First-principles data

zincblende SiC, Bi substitutional on C, charge +1; HSE; direction-independent on-site spring constant k of bismuth: 27.7 eV/Å²
pristine Cu(111), reaction MoCl5 → MoCl5* (between the inhibitors) at a full inhibitor layer of acetic acid (bound by AcOH → C2H3O2* + ½ H2; 6.7 per nm²), less one molecule per cell,, 1.48 nm² cell; optB88-vdW//r2SCAN+rVV10 (remark: not checked against measurements; the inhibitors move aside, over an unknown barrier); reaction energy to the adsorbed products, relative to the separated reactants: -1.77 eV
the gas-phase dissociative electron attachment e⁻ + MoCpCl(CO)2 → MoCpCl(CO)⁻ + CO; r2SCAN-D4//ωB97X-D3(BJ) (remark: not checked against measurements; a ground state's spin is unsure); thermochemical threshold E_th(0 K): 0.23 eV
Si(001)-2×1 with all other surface sites capped by H, band of the rock of GeH3 bonded to Ge (2 modes per cell) at the reacting site after the step GeH4(g) → GeH3* + H* (at the two atoms of one dimer (bare Si and bare Ge)), 2.4 nm² cell; GGA-PBEsol (remark: the product may have lower forms); harmonic freq. (intensity-weighted avg.): 440 1/cm
isolated Zn⁰–Lu⁰ atom pair, lowest electronic state found, head-on collision, by centre-of-mass energy; scalar-relativistic r2SCAN (remark: not checked against measurements); distance of closest approach at 1 eV: 2.217 angstrom; distance of closest approach at 3 eV: 1.968 angstrom; distance of closest approach at 10 eV: 1.649 angstrom; distance of closest approach at 30 eV: 1.370 angstrom; distance of closest approach at 100 eV: 1.094 angstrom; distance of closest approach at 300 eV: 0.863 angstrom
NbReSi (space group Ima2, orthorhombic), r2SCAN structure, axes c < a < b; r2SCAN with spin–orbit coupling + Boltzmann transport with a constant mean free path (remark: not checked against measurements); orbital MR (B ⊥ I, Bλ = 100 T nm, three-axis average): 2.6 %; orbital MR (B ⊥ I, Bλ = 1000 T nm, three-axis average): 66 %; orbital contribution to the longitudinal magnetoresistance at Bλ = 100 T nm, averaged over x, y and z: 0.88 %; orbital contribution to the longitudinal magnetoresistance at Bλ = 1000 T nm, averaged over x, y and z: 17 %
wurtzite ZnO (space group P63mc), vacancy of O next to a vacancy of Zn, charge +2, spin 1, about Cs symmetry; HSE; total oxygen spin population: 1.96 electrons; total zinc spin population: 0.04 electrons
hydroxylated m-ZrO2(-111) at a bridging OH coverage of 4.5 nm⁻², O atom (in C6H18N3O3Zr; bonded to 2 O) of the adsorbed product of the step O-Zr(NMe2)3* + O3 → O-Zr(NMe2)2(NMeCH2-OOOH)* (earlier: Zr(NMe2)4 binds at O-H and loses NMe2 as HNMe2), coverage 0.75 per nm²; r2SCAN ΔSCF on r2SCAN+rVV10 geometries (remark: not checked against measurements; the product may have lower forms; less sure, as electrons probably drifted into a level that the hole pulls down); core-level O 1s binding-energy shift (relative to O bonded to 2 O in gaseous O3): -7.67 eV; final-state (screening) part of the O 1s shift (relative to O bonded to 2 O in gaseous O3): -3.14 eV
t-phase (P42/nmc) ZrO2 with Nb dopants on 12.5% and compensating vacancies on 3.12% of the cation sublattice, stress-free, one quasi-random Zr27Nb4O64 cell; GGA-PBEsol (remark: the same calculation in r2SCAN+rVV10 missed its lab check; the tetragonal cell is distorted, and is tetragonal only on average); one third of the trace of the static dielectric tensor at fixed strain: 50.9; lowest principal static dielectric constant at constant strain: 22.3; middle principal static relative permittivity at fixed strain: 61.8; largest eigenvalue of the static dielectric tensor at fixed strain: 68.5
Al (space group Fm-3m, cubic), free-standing (111) slab, 0.69 nm thick,, 3 atomic layers, with 7.3 O atoms/nm² adsorbed in an ordered layer on the top face, 300 K, current along [1-21]; RPBE on rescaled r2SCAN geometries (remark: not checked against measurements); width-normalised Sharvin conductance G_Sh/W: 6.48 G₀/nm; conductance per unit cross-section in the ballistic limit: 0.714 ×10¹⁵ S/m²; bulk-normalized ballistic conductance per area: 0.481; σ/σ_bulk in the constant relaxation time approximation with τ = τ_bulk: 0.279; ballistic conductance normalised by that of the bare film for the same transport direction: 0.596
freestanding polar orthorhombic (Pmn2_1) HfO2 (110) slab with 5 cation layers, indexed on a 3.4 × 5.1 × 3.8 Å cell, with 4 H2O taken up on each face per 47 Å² cell; PBEsol on r2SCAN+rVV10 geometries (remark: not checked against measurements); E_form from bulk monoclinic P21/c and free molecular H2O at 0 K: -16.6 meV per cation; energy of the uncleaved crystal above the bulk monoclinic phase (space group P21/c): 115.1 meV per cation
an adatom of O on free-standing monolayer WS2 (2H) under 2% biaxial compression; r2SCAN+rVV10 (remark: not checked against measurements); E^f[D^0] with O2(g) as the reservoir: -0.39 eV
ferroelectric LiNbO3, Ti substitutional on Nb, with the pure elements as reservoirs; HSE (remark: a hybrid suits this metal reservoir poorly; not checked against measurements); formation energy (E_F = E_g/2): 0.26 eV; ground-state defect charge for E_F − E_V = E_g/2: -1 e; ΔE_f(q = -1) with the Fermi energy at the VBM: 2.88 eV
CF3(ads) on a-SiO2, OH site density 4.1 /nm², coverage 0.69 per nm², reacted: split into CF2 (on O) and F (on Si), 1 C-F bond opened; ωB97M-V//r2SCAN+rVV10 (remark: the same calculation in r2SCAN+rVV10 missed its lab check; one small patch, and a learned potential made the glass; the surface is metastable, as it has a lower form; other products may be lower); energy change on reactive adsorption of the gas-phase molecule (negative if exothermic): -1.42 eV
RhSn2 (space group I4/mcm, tetragonal), r2SCAN structure; GGA-PBEsol; v_F (Fermi-surface average): 7.39 ×10⁵ m/s
amorphous Al2O3 film surface with an areal OH density of 7.2/nm², reaction [C6H6N]* + Mo(NtBu)2(NMe2)2 → NMe2* + [C6H6N]Mo(NtBu)2(NMe2) (Mo(NtBu)2(NMe2)2 = bis(tert-butylimido)bis(dimethylamido)molybdenum) at a full inhibitor layer of aniline (bound by aniline + OH* → C6H6N* + H2O; 4.5 per nm²), 1.11 nm² cell, gas at 10 Pa; transition-state theory on rev-vdW-DF2//r2SCAN+rVV10 (remark: not checked against measurements; a higher saddle may lie on the way; a surface atom is drawn up, over an unknown barrier; an inhibitor lifts off the surface, over an unknown barrier; from a constrained structure, not a true saddle; includes a rearrangement of the surface; one patch of a glass that a learned potential made; the slab has a lower form; the top may be a constrained point on the way into the layer; with estimated vibrations); log10 of the reaction probability per surface collision at 250 °C: -33.6
O-deficient orthorhombic Pca2_1 Hf0.5Zr0.5O2 with uncompensated vacancies on 1.56% of the O sites, stress-free, one quasi-random Hf16Zr16O63 cell; r2SCAN+rVV10 (remark: not checked against measurements); lattice constant a: 5.249 angstrom; cell length b: 5.040 angstrom; lattice constant c: 5.054 angstrom
amorphous SiO2 network averaging 1/6 OH group per Si atom (model stoichiometry Si36O75H6), one HCl molecule, at one cell's bottleneck, centred 2.42 Å from the nearest atom of the undisturbed glass, closest contact H to O 2.29 Å; transition-state theory on r2SCAN+rVV10 (remark: not checked against measurements; the glass is a bond-switching model; a lower path may be missing; uncertain by an order of magnitude or more; a real film may be far more permeable); log10 of that cell's dilute-gas permeability in mol/(m s Pa) at 200 °C: -18.6; log10 of that cell's dilute-gas permeability in mol/(m s Pa) at 400 °C: -17.4
clean TiN(100), isopropanol adsorbed, 1.16 nm² cell; transition-state theory on rev-vdW-DF2//r2SCAN+rVV10 (remark: not checked against measurements; its electronic state is in doubt); activation energy of non-dissociative desorption at 250 °C (Arrhenius): 0.71 eV; log10 of the first-order rate constant for molecular desorption in s⁻¹ at 150 °C: 8.3; log10 of the first-order rate constant for molecular desorption in s⁻¹ at 250 °C: 9.9; log10 of the first-order rate constant for molecular desorption in s⁻¹ at 350 °C: 11.0; log10 of the first-order rate constant for molecular desorption in s⁻¹ at 450 °C: 11.7
isolated C⁰–Xe⁰ atom pair, lowest electronic state found, classical scattering by the repulsive part of the potential, by centre-of-mass energy; scalar-relativistic ωB97M-V (remark: not checked against measurements); elastic momentum-transfer cross section Q_m at 100 eV: 3.19 Å²; elastic momentum-transfer cross section Q_m at 300 eV: 1.76 Å²; elastic momentum-transfer cross section Q_m at 1000 eV: 0.813 Å²; elastic momentum-transfer cross section Q_m at 3000 eV: 0.349 Å²
Pt2Al3 (space group P-3m1, trigonal), chemical (antisite) disorder, long-range order parameter 0.75, where 1 is ordered and 0 random, atoms at rest, averaged over directions; PBEsol + Kubo-Greenwood (remark: not checked against measurements; spin-orbit coupling, which is left out, would probably raise it); ρ_res: 111 μΩ cm
FeSi-type RuSi (space group P213), I on Si's site; r2SCAN with HSE06 band edges (remark: an unsure finite-size correction; this method missed its lab check on levels); zero-phonon line for electron capture in charge state +3: 0.39 eV; Franck-Condon shift d_FC for capture of an electron by a center of charge +3: 0.02 eV; emission FWHM at 300 K for electron capture in charge state +3: 0.07 eV
single Pt atom on freestanding pristine monolayer 1H-MoTe2; r2SCAN+rVV10 (remark: not checked against measurements; a trap on the path costs more to leave); activation energy for penetration of the sheet from the site where it lands: 0.93 eV
cyclo[C(CHCH2)CCCHCH](a) → cyclo[C(CHCH)CCCHCH](a) + H(a) step on a NiSi2(111) slab with Si termination; r2SCAN+rVV10//rev-vdW-DF2 (remark: not checked against measurements); reaction energy at infinite separation of the adsorbed species: 0.19 eV